crystal	system	functional	remark	result
α-cristobalite SiO2(101) with 4.9 single silanols per nm²	reaction O-SiHCl2* + NH3 → O-SiCl2(NH2)* + H2 (co-reactant's ligand exchange; following O-H* + SiHCl3 → O-SiHCl2* + HCl; the grafted Si is bonded to one O of the surface), 1.63 nm² cell	r²SCAN+rVV10	-	E$_{HOMO}$ − E$_{vac}$ of the slab before the reaction step -8.08 eV; vacuum-aligned lowest empty level of the slab before the surface reaction -1.37 eV; outward dipole change Δμ per cell (TS − initial surface) 0.14 e Å
H-terminated Ge(100)-(2×1) (one H per dimer atom)	etch step (*Ge)GeF3 + HF(g) + NH3(g) → *GeH + GeF4(g) + NH3(g) (HF breaking the last Ge-Ge back bond, with NH3 as the proton's relay; once the site has reacted with 2 HF), cell area 1.28 nm²	r²SCAN+rVV10	its k-points omit Γ, so the gap may be too wide; may include the relief of strain in an etched pit	E$_{HOMO}$ − E$_{vac}$ of the slab (after the step, any gaseous product desorbed) -4.94 eV; position of the slab's lowest empty electronic level after the step and loss of any gaseous product (vacuum level set to zero) -3.44 eV
bare wurtzite ZnO(10-10)	etch step (*F)(*O)3ZnF → the surface without it + ZnF2(g) (ZnF2 leaving; once the site has reacted with 2 HF), 1.34 nm² cell	r²SCAN+rVV10	-	E$_{HOMO}$ − E$_{vac}$ of the slab before reaction -6.32 eV; LUMO level of the slab before the etch step (E$_{vac}$ = 0) -5.06 eV; E$_{HOMO}$ − E$_{vac}$ of the slab (after the step, any gaseous product desorbed) -5.40 eV; position of the slab's lowest empty electronic level after the step and loss of any gaseous product (vacuum level set to zero) -4.15 eV
clean β-Ga$_2$O$_3$(010) surface	etch step *OH + *OH → *O + H2O(g) (H2O forming from OH and a neighbouring OH; once the site has reacted with 2 HF), cell area 1.37 nm²	r²SCAN+rVV10	the initial surface may have a lower form; the surface is metastable, as it has a lower form	E$_{HOMO}$ − E$_{vac}$ of the slab before reaction -6.36 eV; LUMO level of the slab before the etch step (E$_{vac}$ = 0) -4.57 eV
amorphous Si3N4 with 4.3 NH2 and 4.3 NH per nm²	etch step (*N)2SiF2 + HF(g) + HF(g) → (*N)SiF3 + *NH + HF(g) (HF breaking the Si-N back bond, with a second HF as the proton's relay; once the site has reacted with 1 HF), at the Si that starts bonded to F at 1.59, F at 1.60, N at 1.71 and N at 1.73 Å, whose 1.71 Å bond breaks, 1.16 nm² cell	r²SCAN+rVV10	its edge-sharing tetrahedra may be unusually reactive; one patch of a glass that a learned potential made; one site of one small amorphous model; the surface is metastable, as it has a lower form	E$_{HOMO}$ − E$_{vac}$ of the slab (after the step, any gaseous product desorbed) -5.07 eV; position of the slab's lowest empty electronic level after the step and loss of any gaseous product (vacuum level set to zero) -1.16 eV; change in outward dipole moment per cell after the reaction step and removal of any gaseous product, relative to the surface before the step -0.06 e Å
H-terminated Si$_{0.5}$Ge$_{0.5}$(100)-(2×1) with one H per dimer atom	etch step (*Si)Si(OH)3 + H2O(g) → *SiH + Si(OH)4(g) (H2O breaking the last Si-Si back bond; once the site has reacted with 2 H2O), 1.22 nm² cell, at the silicon atom that initially has bonds of 1.63, 1.64 and 1.64 Å to oxygen and 2.35 Å to silicon and loses the 2.35 Å bond	r²SCAN+rVV10	its k-points omit Γ, so the gap may be too wide; may include the relief of strain in an etched pit; one random arrangement of the alloy	E$_{HOMO}$ − E$_{vac}$ of the slab (after the step, any gaseous product desorbed) -5.07 eV; position of the slab's lowest empty electronic level after the step and loss of any gaseous product (vacuum level set to zero) -3.25 eV
F-terminated Si(110) (one F per surface Si atom)	etch step (*Si)(*SiF)2SiF + F2(g) → (*Si)(*SiF)SiF2 + *SiF2 (F2 breaking the Si-Si chain bond), cell area 1.25 nm²	r²SCAN+rVV10	its k-points omit Γ, so the gap may be too wide	E$_{HOMO}$ − E$_{vac}$ of the slab before reaction -7.02 eV; LUMO level of the slab before the etch step (E$_{vac}$ = 0) -5.02 eV
bare GaAs(110)	etch step *GaBr + HBr(g) → *GaBr-Br + H (on 1 As), where Br is shared with Ga (HBr splitting its H-Br bond; once the site has reacted with 1 HBr), 1.35 nm² cell	r²SCAN+rVV10	its k-points omit Γ, so the gap may be too wide	E$_{HOMO}$ − E$_{vac}$ of the slab before reaction -5.76 eV; LUMO level of the slab before the etch step (E$_{vac}$ = 0) -4.07 eV
H-covered diamond(111)	neutral P atom on C's site, cell area 0.88 nm²	r²SCAN+rVV10	a carrier lies partly on the slab's underside; its k-points omit Γ, so the gap may be too wide	energy of the highest occupied slab level, P in the top atomic layer, vacuum-referenced -3.04 eV; lowest unoccupied level of the slab with phosphorus in the top atomic layer, relative to vacuum -1.33 eV; highest occupied level of the slab (with P in the top atomic layer, without that site's H, relative to vacuum) -3.98 eV; lowest unoccupied level of the slab (with P in the top atomic layer, without that site's H, relative to vacuum) -0.81 eV